| Compound | System | Method | Remark | QTAIM charge of the reacting Mo atom at the transition state [e] | QTAIM charge of the reacting O atom at the transition state [e] |
|---|---|---|---|---|---|
| bare W(110) | reaction MoO2Cl2 → MoOCl2* + O* at a full inhibitor layer of butylphosphonic acid (bound by BuPO3H2 → PC4H10O3* + ½ H2; 5.4 per nm²), 1.48 nm² cell | r²SCAN+rVV10 | other bonds change too; the inhibitors move aside, over an unknown barrier | 1.45 | -1.17 |